transition-state theory on r2SCAN+rVV10 run on SiOCH model surface of methylated a-SiO2 (2.8 Si-CH3/nm², 1.4 OH/nm²), tris(acetylacetonato)iridium adsorbed on a full inhibitor layer of (dimethylamino)trimethylsilane (bound by SiMe3(NMe2) + H* → SiC3H9* + C2H7N; 0.7 per nm²), surface cell area 1.45 nm², p = 10 Pa (remark: not checked against measurements; crowded by its periodic images; one patch of a glass that a learned potential made; the slab may have a lower form; with estimated vibrations) finished: log10 of the equilibrium fractional coverage by the intact molecule, ignoring reactions (250 °C) = -6.5
transition-state theory on HSE06-D3(BJ)//r2SCAN+rVV10 run on a-Si3N4 with 4.3 NH2/nm² and 4.3 NH/nm², tetrakis(tert-butoxo)hafnium adsorbed, surface cell area 2.33 nm², p = 10 Pa (remark: not checked against measurements; one patch of a glass that a learned potential made; the slab has a lower form) finished: log10 of the equilibrium fractional coverage by the intact molecule, ignoring reactions (250 °C) = -6.2
transition-state theory on rev-vdW-DF2//r2SCAN+rVV10 run on bare W(110), Mo(CO)6 adsorbed on a full inhibitor layer of hexafluoroacetylacetone (enol) (bound by Hhfac → C5HO2F6* + ½ H2; 2.0 per nm²), 1.48 nm² cell, gas at 10 Pa (remark: not checked against measurements; with estimated vibrations) finished: log10 of the equilibrium fractional coverage by the intact molecule, ignoring reactions (250 °C) = -10.3